Calculated properties

B3PW91 gives CoFCl in P21/m (udud magnetic order) a magnetic moment of 0.00 μB/atom.
GGA-PBEsol predicts that Ba2TlO3F in P4/nmm (lattice parameters set to Ba2InO3F values) has an electron effective mass of 0.31 m₀.
MS-PBEl gives Ta2WSiC4 in P3m1 (+0.75% biaxial strain parallel to (0001)) a density of electronic states g(E) within roughly 0.2 eV on either side of the Fermi level of 0.473 states/eV per atom.
MS-PBEl predicts that tantalum tungsten boride (Ta2WB6) in R-3m (uniaxial strain ∥ [11-20]: -1%) has a density of electronic states g(E) within roughly 0.2 eV on either side of the Fermi level of 0.344 states/eV per atom, a strain energy of 1.513 meV per atom and a σ (uniaxial, tension positive) of -5.171 GPa.
Experimentally, unstrained FeSi2 (Cmce) has a band gap of 0.87 eV (direct, optical absorption). r²SCAN gives γ-iron disilicide (strained +4.5% in shear between [110] and [001]) a computed bandgap of 0.00 eV.
PET-OMat-S (machine-learned potential) gives intermetallic TaMoW2Co8 in P3m1 a cell volume per atom of 12.2 Å3/atom.
rVV10 predicts that intermetallic CrFe5Zn2 in I4/mmm (remark: doubtful) has a bulk modulus K of 165 GPa.
r2SCAN+rVV10 gives Ti2CrCN2 in Fmm2 (at 12 GPa) a density of electronic states g(E) within roughly 0.4 eV on either side of the Fermi level of 0.253 states/eV per atom and a maximum local spin moment of 2.205 μ_B.
DFT-LDA gives intermetallic CrCo4Ga3 in P4/mmm (at 8 GPa) a cell volume per atom of 10.7 Å3/atom.
HSE gives intermetallic HfRuGa2 in Cmcm (lattice parameters set to HfCoGa2 values) a computed bandgap of 0.00 eV.
PET-OMat-S (machine-learned potential) gives ZnIn3AsTe4 in P1 (P1 order with 44% unlike pairs) a cell volume per atom of 34.0 Å3/atom.
TASK gives barium strontium tin oxide (BaSrSn4O6) in Amm2 an electron effective mass of 0.27 m₀.
r2SCAN+D3(BJ) gives C2H6N10S2 in P-1 (at 4.5 GPa) a minimum optical phonon frequency ω_min at the Γ point (imaginary modes negative) of 120.4 cm-1.
GW (G₀W₀@PBEsol) gives RbLiGeF6 in P312 a computed smallest direct gap of 10.91 eV.
DFT-LDA gives intermetallic CaCu2Al in R-3m a c13 of 22.39 GPa, a c33 of 82.52 GPa, a c44 of 19.17 GPa, a ν_VRH of 0.265, a vL (polycrystal) of 5.038 km/s and a polycrystalline transverse sound velocity of 2.847 km/s.
MVS predicts that iron silicide (Fe5Si) in P-62m (lattice parameters set to Ni5Si values) has a magnetic moment of 2.07 μB/atom.
SevenNet-l3i5 (machine-learned potential) predicts that IrCu4 in Immm has a G_VRH of 45.84 GPa, a modulus of elasticity (Hill average) of 127.6 GPa, a ν_VRH of 0.392, a vL (polycrystal) of 4.673 km/s, a polycrystalline transverse sound velocity of 1.971 km/s and a ΘD (elastic) of 285.4 K.
r²SCAN predicts that HgMn2GeO6 in R3 (remark: doubtful) has a reciprocal of the direction-averaged inverse hole effective mass of 3.045 m₀.
HSE predicts that TaWMo4CuIr in Pmm2 (+1% biaxial strain in the (010) plane) (remark: doubtful: the average over energy may be far from the value at the Fermi level itself, and can even change the other way) has a density of electronic states g(E) within roughly 0.2 eV on either side of the Fermi level of 0.679 states/eV per atom.
SevenNet-0 (machine-learned potential) gives intermetallic LuNi4Ga2Al in R-3m a c44 of 23.54 GPa, a ν_VRH of 0.397, a vL (polycrystal) of 4.135 km/s, a polycrystalline transverse sound velocity of 1.707 km/s and a ΘD (elastic) of 237.9 K.
r2SCAN+D3(BJ) gives Ti2Sn2SSe7 in P3m1 a cell volume per atom of 23.5 Å3/atom.
r2SCAN+D3(BJ) gives tetragonal pentaerythritol (C5H12O4) an electron effective mass of 0.82 m₀.
r²SCAN predicts that intermetallic Hf8Co3Cu in C222 has a heat of formation of -0.18 eV atom⁻¹.
BEEF-vdW predicts that yttrium nickel silicide (YNi3Si2) in P6/mmm has a heat of formation of -0.69 eV atom⁻¹.